Formula; Space group; Theory; Result
Li3YSc2Se6; C2/m; r²SCAN; "Sc–Se nearest-neighbor distance 2.72 Å; Li–Se nearest-neighbor distance 2.73 Å; Y–Se nearest-neighbor distance 2.83 Å"
ZrNi2Ga5; I4/mmm; r²SCAN; "Ni–Ga nearest-neighbor distance 2.39 Å; Zr–Ga nearest-neighbor distance 2.82 Å"